transition-state theory on r2SCAN-D4//PBE0-D3(BJ) predicts that the gas-phase reaction V(NHMe)4 → VH(NHMe)3 + HN=CH2 (remark: not checked against measurements; the saddle lies below the separated products) has a base-10 logarithm of the high-pressure limiting rate constant (in s⁻¹) at 200 °C of -8.0, a base-10 logarithm of the high-pressure limiting rate constant (in s⁻¹) at 300 °C of -4.2 and a base-10 logarithm of the high-pressure limiting rate constant (in s⁻¹) at 400 °C of -1.5.
r2SCAN+rVV10 gives the reaction Si-O + H2O → Si-OH + H-O of one molecule with one Si-O bond in amorphous SiO2 (OH/Si = 1/6, modeled as Si36O75H6) (at one 1.62 Å bond picked as typical, with the attacked Si bonded to 4 O, and the leaving O to 2 Si at an angle of 131° to the bond) (remark: not checked against measurements; the glass is a bond-switching model) a pre-reaction complex (PRC) formation energy from the free gas molecule and the empty glass host of -0.29 eV.
transition-state theory on ωB97M-V//r2SCAN+rVV10 gives the reaction [C8H17S]* + Mo(CO)6 → [C8H17S]Mo(CO)5* + CO at a full inhibitor layer of 1-octanethiol (bound by OctSH + OH* → C8H17S* + H2O; 4.5 per nm²) on amorphous Al2O3 with 7.2 OH per nm² (1.11 nm² cell, gas at 10 Pa) (remark: not checked against measurements; a higher saddle may lie on the way; an unconfirmed saddle; one patch of a glass that a learned potential made; the slab has a lower form; with estimated vibrations) an Arrhenius activation energy of the reaction from the adsorbed state at 250 °C of 2.54 eV, a log10(k/s⁻¹) from the adsorbed state at 250 °C of -12.2, a log kb (base 10, backward reaction, s⁻¹) at 250 °C of 11.7 and a base-10 logarithm of the reactive sticking coefficient, 250 °C of -24.7.
transition-state theory on r2SCAN+rVV10 gives tricarbonyl(trimethylenemethane)ruthenium adsorbed on a full inhibitor layer of acetic acid (bound by AcOH → C2H3O2* + ½ H2; 7.6 per nm²) on Ru(0001) (clean surface) (1.57 nm² cell, gas at 10 Pa) (remark: not checked against measurements; with estimated vibrations) a common logarithm of the fraction of sites occupied by the intact molecule at equilibrium at 250 °C, disregarding reactions of -10.7.
r2SCAN+rVV10 predicts that trisilylamine adsorbed on bare NiSi(010), in the setting Pnma, whose b is the shortest axis (coverage 0.89 per nm², intact) (remark: not checked against measurements; partly dissociated, with a bond stretched by over 18%; the thin slab distorts; the surface is metastable, as it has a lower form; at best metastable, as a reacted form is lower in r2SCAN+rVV10) has an Ead (negative values indicate attraction to the surface) of -2.01 eV.
dielectric-dependent r2SCAN hybrid on r2SCAN geometries gives the 90° Lomer dislocation in carbon (C) (Fd-3m) (Burgers vector 1/2⟨110⟩, line along ⟨110⟩, glide plane (001), core structure: 5/7 ring, dipole array with cores 12 Å apart) (remark: not checked against measurements; the crystal between the cell's cores is strongly sheared) a total dislocation energy per unit length, core plus elastic of 3.480 eV/Å.
CCSD(T)//ωB97X-D3(BJ) gives the appearance of Cl⁺ from gaseous AlHCl2 under electron impact (co-products: AlHCl + 2 e⁻) (remark: not checked against measurements) a 0 K thermochemical threshold energy of 17.97 eV.
rev-vdW-DF2 predicts that the elementary step CH3NC(CH3)NCH2O* + O* → CH3NC(CH3)NCHO* + OH* on Cu(111) (remark: this method missed its lab check) has an ETS − EIS, with the reactants adsorbed separately as the initial state of 0.82 eV.
r2SCAN+rVV10 predicts that the reaction N-H* + SiH2Cl2 → N-SiH2Cl* + HCl (first ligand exchange) on silicon (100)-(2×1) surface passivated with one NH2 and one H per dimer, NH2 groups in a line on one side of the dimer row (1.18 nm² cell) (remark: this method missed its lab check on barriers; a barrierless path may exist; a lower path may exist; the saddle covers only part of the step) has an activation barrier relative to an intermediate of 0.20 eV, an apparent barrier referenced to separated reactants of -0.18 eV and an overall barrier height, largest energy difference between any state and a later, higher one, counting desorption of 0.50 eV.
transition-state theory with Eckart tunneling on r2SCAN-D4//ωB97X-D3(BJ) gives the gas-phase protolysis Ru(EtCp)2 + HCOOH → Ru(EtCp)(HCOO) + EtCpH (EtCpH: 1-ethylcyclopentadiene) (remark: the same calculation in ωB97M-V missed its lab check on rates) a log10(k∞/cm³ molecule⁻¹ s⁻¹) at 100 °C of -36.2, a log10(k∞/cm³ molecule⁻¹ s⁻¹) at 200 °C of -31.6, a log10(k∞/cm³ molecule⁻¹ s⁻¹) at 300 °C of -28.6 and a log10(k∞/cm³ molecule⁻¹ s⁻¹) at 400 °C of -26.5.
ωB97X-D3(BJ) predicts that the transition state of the gas-phase silylation CoCp2 + SiH4 → Co(SiH3)Cp + CpH (quartet path) has a r_Co–C (breaking bond) of 2.24 Å, an order of the breaking cobalt-carbon bond from Mayer analysis of 0.96, a r_H–Si (breaking bond) of 1.97 Å, an order of the breaking hydrogen-silicon bond from Mayer analysis of 0.32, a forming Co–Si bond length of 2.45 Å and a Mayer bond order of the forming Co-Si bond of 0.64.
detailed balance with unit sticking on optB88-vdW//rev-vdW-DF2 gives cyclo[CH2CH2CH2CHCH](ads) on Ni(111) (remark: the same calculation in rev-vdW-DF2 missed its lab check on binding energies) a log10(k_des/s⁻¹) at 200 °C of 6.0, a log10(k_des/s⁻¹) at 300 °C of 7.9 and a log10(k_des/s⁻¹) at 400 °C of 9.3.